Relaxed structures from a DFT study of Ga on As's site near the interface of Al2O3 on cation-terminated In0.5Ga0.5As(001)

They can include metastable forms and reference structures, such as a clean host or a free molecule. Learned potentials proposed many of the starting structures, and made any amorphous part.

A periodic cell (Al58As47Ga29H2In28O98), relaxed in r2SCAN:
262
Lattice="11.849 0 0 0 11.7451 0 0.4268 0.5867 31.418" pbc="T T T"
In 6.549 5.639 0.026
In 0.495 0.114 0.074
Ga 9.115 3.137 0.101
O 7.883 10.593 0.145
Ga 2.69 3.329 0.253
In 11.448 6.616 0.283
In 6.147 0.076 0.458
Ga 2.935 9.182 0.865
Ga 8.994 9.285 0.862
As 4.391 4.781 1.517
As 7.654 1.837 1.655
As 10.261 4.733 1.663
As 7.537 7.494 1.749
As 1.691 1.698 1.833
As 1.555 7.498 1.837
As 10.557 10.811 1.884
As 4.429 10.665 2.009
In 0.062 3.258 3.124
In 5.931 3.306 3.073
Ga 9.03 0.406 3.221
Ga 3.11 6.12 3.194
Ga 8.889 6.109 3.244
In 6.01 9.003 3.284
In 0.093 9.155 3.319
Ga 3.015 0.388 3.4
As 1.686 4.69 4.64
As 7.635 10.597 4.619
As 4.461 1.853 4.715
As 10.307 1.896 4.706
As 7.515 4.68 4.689
As 4.328 7.645 4.724
As 10.291 7.627 4.667
As 1.683 10.601 4.792
In 6.037 0.307 6.129
In 0.086 6.193 6.116
Ga 8.956 9.138 6.124
In 11.887 0.376 6.155
Ga 3.04 3.278 6.157
Ga 8.921 3.291 6.176
In 5.967 6.193 6.161
Ga 3.024 9.139 6.222
As 1.66 1.831 7.618
As 7.583 1.806 7.63
As 4.371 4.745 7.641
As 10.3 4.77 7.61
As 1.629 7.682 7.638
As 7.558 7.708 7.594
As 4.406 10.627 7.622
As 10.291 10.629 7.598
Ga 8.948 0.348 9.087
Ga 3.025 0.355 9.067
In 5.994 3.291 9.098
In 11.903 3.306 9.083
Ga 2.993 6.213 9.081
Ga 8.926 6.253 9.056
In 5.977 9.161 9.105
In 11.882 9.186 9.087
As 4.399 1.804 10.534
As 10.3 1.839 10.544
As 4.357 7.676 10.535
As 10.258 7.726 10.532
As 1.611 10.687 10.543
As 1.622 4.795 10.556
As 7.572 4.809 10.554
As 7.569 10.645 10.554
Ga 3.026 3.291 11.938
Ga 2.958 9.155 11.935
In 6.029 0.398 12.047
Ga 8.959 3.341 12.001
In 11.836 6.274 12.01
Ga 8.902 9.176 12.024
In 11.887 0.422 12.071
In 5.947 6.249 12.058
As 4.338 10.611 13.345
As 1.635 1.976 13.468
As 7.592 1.95 13.49
As 4.333 4.729 13.46
As 10.334 4.757 13.529
As 7.558 7.705 13.534
As 1.579 7.76 13.462
As 10.239 10.677 13.471
Ga 3.039 0.422 14.716
Ga 2.598 5.917 14.809
Ga 9.025 0.535 14.935
In 5.847 9.172 14.903
In 11.804 9.206 14.947
In 5.918 3.327 15.007
In 0.511 3.853 15.045
Ga 8.898 6.146 14.967
As 1.6 10.84 16.167
As 7.362 10.935 16.24
As 4.454 1.595 16.316
As 4.278 7.474 16.282
As 10.522 1.952 16.424
As 10.182 7.725 16.431
As 7.617 4.648 16.523
Ga 2.889 9.171 17.323
Ga 8.605 9.277 17.414
In 6.294 6.538 17.718
Ga 3.106 2.929 17.783
In 0.344 0.577 17.971
Ga 8.925 2.918 18.027
O 1.446 8.231 18.043
In 11.86 6.679 18.14
In 6.094 0.516 18.244
Ga 1.937 5 18.312
O 7.316 8.222 18.324
O 1.756 1.905 18.751
O 7.919 1.543 18.92
O 4.549 3.212 19.02
H 9.559 3.86 19.09
O 2.884 10.063 19.063
O 8.752 10.156 19.113
O 3.372 5.835 19.494
Al 1.414 9.105 19.545
O 4.432 0.667 19.611
O 5.754 10.186 19.742
Al 4.73 4.74 19.818
O 6.079 5.875 19.75
O 11.527 9.229 19.834
Al 7.238 9.27 19.768
O 0.965 4.369 19.886
O 11.714 11.646 19.917
Al 10.221 10.551 20.103
Al 4.117 10.76 20.15
Al 1.284 2.692 20.248
O 11.723 6.817 20.439
Al 4.505 2.167 20.633
Al 8.09 1.419 20.745
O 6.365 2.132 20.949
O 11.507 2.378 20.856
O 2.273 8.257 20.869
Al 3.123 6.757 20.968
O 9.639 0.412 21.099
O 2.769 2.803 21.194
Al 0.514 5.408 21.201
O 7.265 8.157 21.186
Al 6.258 6.68 21.349
Al 11.045 8.247 21.329
O 4.878 3.991 21.419
O 9.637 9.459 21.393
O 8.641 3.027 21.536
Al 11.473 0.711 21.595
O 3.202 10.557 21.768
Al 6.802 3.627 21.949
O 4.587 6.877 21.928
O 7.435 11.86 21.934
Al 10.364 3.198 21.978
O 2.179 5.613 21.977
O 4.413 1.052 22.197
O 11.035 4.825 22.222
O 7.007 5.4 22.34
O 1.3 0.879 22.361
Al 2.192 9.181 22.426
Al 3.145 4.032 22.472
O 9.941 7.323 22.484
Al 8.549 8.497 22.495
O 0.382 8.966 22.513
Al 6.084 1.005 22.646
Al 9.043 11.438 22.816
Al 2.925 12.037 22.822
O 10.928 11.37 23.007
O 11.076 2.297 23.316
O 6.594 2.638 23.395
Al 10.353 5.949 23.468
O 1.664 3.7 23.612
O 2.922 8.051 23.6
O 4.218 4.721 23.71
O 8.621 9.906 23.668
Al 1.083 2.007 23.796
Al 3.837 6.516 23.803
O 7.643 7.643 23.831
Al 11.854 10.15 23.808
O 8.917 1.108 23.97
Al 7.366 5.937 24.026
O 1.836 10.284 24.037
O 9.02 5.112 24.232
O 2.847 1.245 24.348
O 11.797 6.304 24.444
O 6.267 12.141 24.401
Al 7.413 1.719 24.63
Al 1.228 5.055 24.734
O 5.302 6.779 24.733
Al 10.374 1.648 24.938
Al 2.444 8.933 25.072
Al 8.217 8.895 25.099
O 6.86 4.769 25.25
O 2.668 5.908 25.245
O 11.063 9.512 25.239
O 12.152 1.39 25.251
Al 5.099 4.644 25.256
O 6.398 9.503 25.392
O 9.504 7.526 25.565
Al 8.592 4.108 25.727
Al 11.438 7.722 25.702
O 10.29 3.326 25.815
Al 3.74 1.439 25.88
Al 5.433 8.123 25.889
Al 6.133 11.179 25.882
O 4.672 3.01 25.97
O 7.886 2.489 26.085
O 1.285 8.275 26.194
O 3.764 8.728 26.2
O 1.086 4.266 26.321
O 9.796 12.214 26.306
O 4.624 11.784 26.541
O 8.627 9.672 26.693
Al 10.328 10.471 26.703
Al 0.79 1.01 26.863
O 4.572 5.342 26.912
Al 2.66 5.081 27.026
O 2.444 1.469 27.126
Al 11.472 3.637 27.113
O 11.176 6.539 27.064
Al 9.411 6.626 27.074
O 6.603 7.445 27.086
O 12.144 11.135 27.074
O 6.995 12.022 27.228
O 8.759 5.017 27.266
Al 8.504 1.252 27.398
Al 2.633 8.075 27.591
Al 4.897 3.641 27.744
O 11.598 2.038 27.888
O 1.953 6.431 27.982
Al 7.654 8.817 28.034
Al 5.63 6.315 28.138
O 3.146 3.791 28.218
O 10.843 9.432 28.223
O 4.194 7.546 28.408
O 6.073 9.694 28.426
Al 5.448 12.082 28.36
O 4.954 2.071 28.478
O 6.301 4.596 28.485
Al 12.145 6.19 28.465
O 8.888 7.445 28.478
O 8.83 2.649 28.559
Al 0.389 10.387 28.637
Al 8.044 4.203 28.734
O 11.788 4.477 28.7
O 1.988 9.496 28.692
Al 3.12 1.936 28.763
O 9.268 12.036 28.854
O 3.739 11.881 29.143
Al 10.602 1.386 29.251
Al 5.215 8.555 29.431
Al 10.007 8.461 29.472
O 8.448 9.486 29.524
O 6.211 7.107 29.747
O 11.459 7.175 29.688
O 11.787 11.75 29.733
Al 3.047 10.456 29.763
Al 8.094 11.144 29.804
O 6.535 12.004 29.841
O 1.757 2.12 29.925
Al 0.673 3.525 30.037
O 8.352 4.753 30.44
O 10.925 2.666 30.583
O 4.205 9.37 30.592
H 4.158 3.258 30.708
O 1.517 4.657 31.068
O 10.472 8.814 31.188
O 2.157 10.774 31.245

A periodic cell (Al58As47Ga29H2In28O98, charge +1, net moment 1 μB), relaxed in r2SCAN:
262
Lattice="11.849 0 0 0 11.7451 0 0.4268 0.5867 31.418" pbc="T T T"
In 6.54 5.643 0.021
In 0.483 0.118 0.068
Ga 9.106 3.144 0.104
O 7.894 10.604 0.144
Ga 2.678 3.323 0.246
In 11.443 6.616 0.28
In 6.147 0.07 0.468
Ga 2.926 9.174 0.86
Ga 8.993 9.285 0.863
As 4.401 4.754 1.515
As 7.665 1.822 1.661
As 10.271 4.72 1.663
As 7.55 7.476 1.749
As 1.701 1.677 1.83
As 1.564 7.475 1.832
As 10.57 10.791 1.89
As 4.437 10.636 2.01
In 0.066 3.228 3.115
In 5.941 3.281 3.074
Ga 9.04 0.378 3.221
Ga 3.124 6.092 3.185
Ga 8.9 6.081 3.244
In 6.016 8.97 3.281
In 0.103 9.124 3.317
Ga 3.025 0.356 3.396
As 1.708 4.646 4.624
As 7.657 10.547 4.615
As 4.482 1.809 4.715
As 10.328 1.85 4.712
As 7.538 4.637 4.694
As 4.352 7.601 4.732
As 10.315 7.581 4.671
As 1.705 10.556 4.796
In 6.06 0.251 6.117
Ga 3.054 3.23 6.14
In 0.117 6.135 6.104
Ga 8.976 9.083 6.118
In 11.905 0.321 6.156
Ga 8.941 3.236 6.178
In 5.993 6.145 6.165
Ga 3.047 9.089 6.225
As 7.61 1.73 7.638
As 1.686 1.776 7.615
As 4.395 4.679 7.632
As 10.347 4.695 7.606
As 1.67 7.602 7.64
As 7.603 7.639 7.608
As 4.444 10.57 7.629
As 10.32 10.553 7.603
Ga 8.983 6.166 9.046
Ga 3.056 0.303 9.052
Ga 8.979 0.263 9.086
In 5.997 3.205 9.08
In 11.927 3.224 9.094
Ga 3.039 6.136 9.083
In 6.006 9.084 9.101
In 11.902 9.083 9.072
As 7.616 4.699 10.512
As 1.666 10.583 10.493
As 10.345 1.73 10.566
As 4.396 1.757 10.567
As 1.663 4.709 10.573
As 4.417 7.573 10.552
As 10.342 7.586 10.561
As 7.609 10.55 10.566
Ga 2.995 9.067 11.897
In 6.04 0.321 12.01
In 11.971 0.287 12.037
Ga 3.032 3.247 12.007
Ga 8.97 3.24 11.971
In 6.041 6.125 12.038
Ga 8.96 9.042 11.986
In 11.936 6.154 12.087
As 4.388 10.495 13.316
As 10.335 10.501 13.425
As 1.674 1.829 13.521
As 7.603 1.845 13.486
As 10.348 4.619 13.531
As 4.406 4.682 13.507
As 7.654 7.572 13.532
As 1.679 7.698 13.507
Ga 3.059 11.957 14.732
Ga 8.995 0.285 14.788
In 5.954 9.083 14.823
Ga 3.067 6.208 14.938
In 5.981 3.266 15.037
Ga 8.999 6.055 15.022
In 11.813 9.037 15.011
In 11.817 3.111 15.145
Ga 1.398 4.993 16.224
As 7.548 10.649 16.153
As 1.586 10.718 16.23
As 4.632 1.34 16.28
As 4.515 7.597 16.394
As 10.268 1.509 16.501
As 7.652 4.585 16.566
As 10.362 7.472 16.618
Ga 2.879 9.047 17.395
Ga 8.767 9.11 17.526
In 6.41 6.485 17.834
In 0.339 0.498 18.019
Ga 8.885 2.853 18.009
In 6.39 11.993 18.1
Ga 3.423 1.973 18.177
O 1.51 8.012 18.163
In 0.323 6.267 18.4
O 7.356 8.227 18.432
O 1.617 2.11 18.59
O 7.883 1.512 18.942
O 4.43 3.268 19.023
H 9.705 3.704 19.01
O 2.837 10.035 19.072
O 8.739 10.24 19.104
O 3.415 5.993 19.505
O 4.055 0.82 19.593
Al 1.369 9.025 19.582
O 5.763 10.442 19.647
O 0.762 4.65 19.774
Al 4.617 4.809 19.8
O 6.1 5.825 19.81
O 11.509 9.346 19.837
Al 7.225 9.372 19.798
O 11.678 11.773 19.967
Al 1.186 2.985 20.08
Al 10.202 10.671 20.14
Al 4.012 10.863 20.127
O 11.737 6.945 20.476
Al 4.428 2.281 20.714
Al 8.032 1.475 20.772
O 11.496 2.525 20.815
O 6.297 2.179 20.941
O 2.261 8.301 20.927
Al 3.123 6.804 20.976
O 9.601 0.511 21.121
O 2.631 2.957 21.118
O 7.169 8.262 21.211
Al 0.472 5.519 21.272
Al 11.007 8.357 21.345
O 4.797 4.033 21.423
Al 6.216 6.725 21.376
O 9.579 9.542 21.383
O 8.586 3.106 21.507
Al 11.456 0.873 21.653
O 3.2 10.608 21.768
Al 6.748 3.695 21.946
O 7.383 11.904 21.933
Al 10.32 3.296 21.951
O 2.138 5.68 21.993
O 4.564 6.935 21.982
O 4.353 1.121 22.187
O 10.972 4.92 22.253
O 1.287 0.933 22.391
O 6.952 5.454 22.377
Al 2.177 9.234 22.449
Al 3.073 4.113 22.469
O 9.907 7.411 22.478
Al 8.503 8.571 22.506
O 0.359 9.053 22.521
Al 6.033 1.057 22.654
Al 9.015 11.505 22.827
Al 2.884 12.061 22.855
O 10.893 11.436 23.013
O 11.043 2.305 23.237
O 6.547 2.687 23.384
Al 10.289 6.053 23.51
O 1.62 3.765 23.621
O 2.906 8.112 23.628
O 4.177 4.763 23.719
O 8.593 9.973 23.677
Al 1.085 2.067 23.802
Al 3.833 6.574 23.825
O 7.629 7.704 23.838
Al 11.839 10.233 23.816
O 8.868 1.182 23.958
O 1.839 10.361 24.037
Al 7.27 6.013 24.071
O 8.961 5.195 24.253
O 2.834 1.297 24.363
O 11.777 6.378 24.439
O 6.219 12.194 24.401
Al 7.364 1.779 24.636
Al 1.201 5.127 24.748
O 5.326 6.829 24.723
Al 10.343 1.691 24.914
Al 8.207 8.949 25.107
Al 2.439 9.003 25.091
O 12.122 1.453 25.236
O 11.055 9.57 25.236
Al 5.064 4.628 25.255
O 6.818 4.783 25.26
O 2.651 5.965 25.257
O 6.389 9.549 25.397
O 9.505 7.574 25.554
Al 8.562 4.153 25.719
Al 11.435 7.785 25.711
O 10.271 3.372 25.777
Al 3.72 1.457 25.9
Al 5.43 8.167 25.901
Al 6.11 11.219 25.883
O 4.659 3.013 25.976
O 7.865 2.532 26.09
O 1.278 8.335 26.203
O 3.762 8.769 26.207
O 9.775 0.508 26.28
O 1.063 4.313 26.322
O 4.598 11.798 26.55
O 8.621 9.71 26.7
Al 10.314 10.517 26.708
Al 0.764 1.057 26.852
O 4.558 5.358 26.901
Al 2.648 5.114 27.033
O 2.42 1.494 27.133
Al 11.441 3.677 27.102
O 11.172 6.577 27.054
Al 9.407 6.659 27.061
O 6.607 7.47 27.078
O 12.123 11.181 27.066
O 6.974 12.062 27.22
O 8.756 5.048 27.263
Al 8.489 1.282 27.388
Al 2.628 8.106 27.594
Al 4.886 3.664 27.75
O 11.569 2.077 27.873
O 1.944 6.466 27.985
Al 7.655 8.842 28.04
Al 5.63 6.334 28.126
O 3.133 3.816 28.217
O 10.844 9.457 28.215
O 4.196 7.565 28.393
O 6.073 9.712 28.428
Al 5.439 12.107 28.373
O 4.94 2.093 28.481
O 6.296 4.617 28.476
Al 12.135 6.216 28.458
O 8.889 7.471 28.47
O 8.831 2.672 28.551
Al 12.235 10.42 28.625
Al 8.041 4.225 28.73
O 11.771 4.505 28.696
O 1.984 9.529 28.685
Al 3.105 1.959 28.772
O 9.261 12.053 28.83
Al 10.584 1.417 29.24
O 3.733 11.906 29.156
Al 5.213 8.569 29.428
Al 10.011 8.482 29.469
O 8.453 9.507 29.527
O 6.208 7.12 29.742
O 11.455 7.195 29.685
O 11.774 11.778 29.723
Al 3.042 10.476 29.767
Al 8.099 11.164 29.804
O 6.538 12.023 29.844
O 1.738 2.14 29.922
Al 0.655 3.546 30.033
O 8.343 4.76 30.441
O 10.91 2.684 30.578
O 4.197 9.38 30.584
H 4.142 3.261 30.692
O 1.506 4.664 31.075
O 10.472 8.82 31.189
O 2.149 10.776 31.249

A periodic cell (Al58As47Ga29H2In28O98, charge +2), relaxed in r2SCAN:
262
Lattice="11.849 0 0 0 11.7451 0 0.4268 0.5867 31.418" pbc="T T T"
In 6.543 5.643 0.017
In 0.483 0.118 0.061
Ga 9.109 3.145 0.104
O 7.903 10.609 0.143
Ga 2.677 3.325 0.241
In 11.449 6.614 0.278
In 6.153 0.068 0.467
Ga 2.928 9.172 0.857
Ga 8.999 9.287 0.859
As 4.405 4.753 1.515
As 7.669 1.821 1.664
As 10.276 4.721 1.664
As 7.556 7.476 1.748
As 1.705 1.675 1.828
As 1.569 7.473 1.834
As 10.575 10.792 1.891
As 4.441 10.633 2.008
In 0.072 3.228 3.11
In 5.945 3.28 3.069
Ga 9.046 0.379 3.22
Ga 3.131 6.092 3.183
Ga 8.905 6.081 3.241
In 6.02 8.968 3.277
In 0.109 9.124 3.312
Ga 3.031 0.355 3.391
As 1.715 4.645 4.626
As 7.664 10.544 4.616
As 4.489 1.807 4.713
As 10.335 1.849 4.714
As 7.545 4.633 4.695
As 4.36 7.601 4.736
As 10.323 7.58 4.671
As 1.713 10.554 4.795
In 6.067 0.251 6.11
In 11.913 0.318 6.149
Ga 3.063 3.227 6.135
In 0.126 6.138 6.099
Ga 8.985 9.08 6.114
Ga 8.947 3.234 6.175
In 6.002 6.143 6.158
Ga 3.055 9.09 6.222
As 7.618 1.724 7.642
As 1.695 1.77 7.614
As 4.405 4.677 7.631
As 10.357 4.693 7.605
As 1.679 7.605 7.646
As 7.615 7.632 7.609
As 10.33 10.55 7.604
As 4.453 10.571 7.632
Ga 8.997 6.16 9.04
Ga 3.064 0.303 9.05
Ga 8.988 0.255 9.082
In 6.003 3.202 9.074
In 11.936 3.218 9.082
Ga 3.052 6.136 9.075
In 6.019 9.082 9.089
In 11.912 9.088 9.075
As 7.634 4.687 10.512
As 1.678 10.589 10.508
As 10.36 1.721 10.567
As 4.405 1.755 10.575
As 1.675 4.702 10.568
As 4.434 7.57 10.551
As 10.355 7.58 10.567
As 7.62 10.541 10.57
Ga 3.019 9.069 11.887
In 6.051 0.315 12.005
Ga 8.982 3.219 11.962
Ga 3.04 3.251 12.002
In 6.066 6.126 12.023
Ga 8.972 9.033 11.984
In 11.987 0.301 12.052
In 11.952 6.144 12.075
As 4.396 10.497 13.321
As 10.346 10.494 13.428
As 7.614 1.835 13.49
As 10.364 4.604 13.529
As 4.434 4.674 13.502
As 7.668 7.566 13.546
As 1.702 7.688 13.503
As 1.693 1.853 13.563
In 5.964 9.084 14.821
Ga 3.076 11.951 14.75
Ga 8.995 12.01 14.786
Ga 3.173 6.274 14.913
In 5.99 3.246 15.038
Ga 8.975 5.998 15.006
In 11.854 9.048 14.992
In 11.734 3.056 15.181
Ga 1.538 4.881 16.05
As 7.561 10.629 16.163
As 1.595 10.71 16.249
As 4.647 1.329 16.291
As 4.548 7.612 16.431
As 10.245 1.453 16.545
As 7.648 4.567 16.579
As 10.364 7.457 16.575
Ga 2.861 9.013 17.407
Ga 8.78 9.107 17.558
In 6.434 6.471 17.866
In 0.356 0.487 18.048
Ga 8.878 2.845 18.027
In 6.397 11.983 18.112
Ga 3.425 1.974 18.18
O 1.486 7.961 18.179
In 11.954 6.381 18.466
O 7.381 8.215 18.456
O 1.609 2.142 18.552
O 7.875 1.514 18.951
O 4.44 3.262 19.017
H 9.718 3.71 19.001
O 2.828 10.006 19.071
O 8.736 10.253 19.111
O 3.435 5.994 19.49
O 4.027 0.813 19.592
Al 1.357 9.017 19.59
O 5.758 10.439 19.641
O 0.711 4.715 19.682
Al 4.62 4.8 19.805
O 6.111 5.811 19.828
O 11.494 9.349 19.832
Al 7.225 9.376 19.818
Al 1.167 3.035 20.03
O 11.685 11.784 19.989
Al 4 10.856 20.127
Al 10.196 10.698 20.158
O 11.674 6.96 20.508
Al 4.414 2.276 20.717
Al 8.019 1.481 20.785
O 11.495 2.567 20.795
O 6.283 2.178 20.944
O 2.235 8.282 20.928
Al 3.117 6.795 20.963
O 9.597 0.532 21.121
O 2.603 2.99 21.078
O 7.156 8.267 21.223
Al 0.447 5.521 21.259
O 4.779 4.025 21.427
Al 6.205 6.726 21.393
Al 10.982 8.387 21.376
O 9.56 9.562 21.388
O 8.571 3.117 21.504
Al 11.455 0.91 21.674
O 3.191 10.597 21.76
Al 10.304 3.309 21.948
O 7.375 11.904 21.933
Al 6.735 3.697 21.956
O 2.111 5.666 21.951
O 4.548 6.933 21.979
O 4.335 1.118 22.185
O 10.953 4.932 22.247
O 1.291 0.946 22.392
O 6.935 5.456 22.391
Al 2.171 9.227 22.448
Al 3.057 4.119 22.46
O 9.894 7.433 22.496
Al 8.486 8.582 22.524
O 0.353 9.072 22.523
Al 6.018 1.054 22.661
Al 9.008 11.512 22.835
Al 2.872 12.043 22.868
O 10.888 11.444 23.012
O 11.04 2.297 23.209
O 6.531 2.684 23.387
Al 10.275 6.068 23.523
O 1.614 3.773 23.616
O 2.897 8.111 23.628
O 4.163 4.768 23.716
O 8.585 9.983 23.687
Al 1.099 2.071 23.808
Al 3.829 6.579 23.843
O 7.621 7.711 23.848
Al 11.839 10.252 23.825
O 8.859 1.197 23.952
O 1.849 10.374 24.028
Al 7.246 6.023 24.088
O 8.947 5.203 24.254
O 2.831 1.298 24.367
O 11.775 6.384 24.435
O 6.212 12.192 24.402
Al 7.353 1.781 24.642
O 5.332 6.837 24.717
Al 1.195 5.133 24.752
Al 10.338 1.693 24.911
Al 2.44 9.011 25.091
Al 8.205 8.954 25.118
O 12.117 1.457 25.228
O 11.054 9.577 25.236
Al 5.056 4.605 25.25
O 6.807 4.775 25.261
O 2.646 5.972 25.256
O 6.39 9.551 25.402
O 9.508 7.576 25.552
Al 8.558 4.154 25.717
Al 11.435 7.793 25.713
O 10.271 3.376 25.763
Al 3.715 1.45 25.907
Al 5.433 8.169 25.907
Al 6.105 11.218 25.888
O 4.656 3.001 25.975
O 7.863 2.533 26.092
O 1.278 8.343 26.199
O 3.763 8.771 26.202
O 9.77 0.509 26.27
O 1.062 4.313 26.32
O 4.591 11.791 26.553
O 8.622 9.711 26.708
Al 10.311 10.521 26.713
Al 0.757 1.062 26.85
O 4.557 5.352 26.892
Al 2.647 5.114 27.036
O 2.413 1.493 27.136
Al 11.435 3.683 27.099
O 11.175 6.578 27.051
Al 9.409 6.659 27.061
O 6.614 7.465 27.074
O 12.118 11.185 27.064
O 6.968 12.065 27.219
O 8.761 5.045 27.261
Al 8.487 1.28 27.386
Al 2.629 8.109 27.592
Al 4.886 3.662 27.751
O 11.562 2.082 27.868
O 1.944 6.469 27.982
Al 7.658 8.837 28.047
Al 5.633 6.33 28.12
O 3.133 3.816 28.217
O 10.846 9.457 28.215
O 4.2 7.563 28.383
O 6.076 9.708 28.429
Al 5.438 12.107 28.378
O 4.938 2.092 28.482
O 6.298 4.614 28.471
Al 12.136 6.218 28.457
O 8.893 7.469 28.471
O 8.841 2.668 28.553
Al 12.235 10.425 28.624
Al 8.044 4.222 28.73
O 11.771 4.507 28.694
O 1.984 9.532 28.681
Al 3.103 1.958 28.773
O 9.26 12.047 28.82
Al 10.572 1.427 29.235
O 3.732 11.908 29.16
Al 5.213 8.565 29.426
Al 10.016 8.481 29.471
O 8.455 9.502 29.534
O 6.208 7.116 29.738
O 11.457 7.195 29.686
O 11.769 11.785 29.719
Al 3.042 10.474 29.766
Al 8.102 11.161 29.802
O 6.541 12.021 29.844
O 1.736 2.144 29.925
Al 0.653 3.549 30.032
O 8.343 4.756 30.442
O 10.908 2.688 30.578
O 4.195 9.376 30.581
H 4.145 3.268 30.69
O 1.504 4.667 31.077
O 10.479 8.82 31.191
O 2.148 10.774 31.249
